First-principles data

crystal & symmetry & method & EFG V$_{zz}$ (O) [×10²¹ V/m²] & EFG asymmetry (O) & modulus of the oxygen nuclear quadrupole coupling e²Qq/h [MHz] & position of the highest-frequency peak in the oxygen NQR spectrum [MHz] \\
\hline
rhombohedral Ca$_3$CoScO$_6$ & #167 & r²SCAN+U & 6.00 & 0.22 & 3.72 & 1.10 \\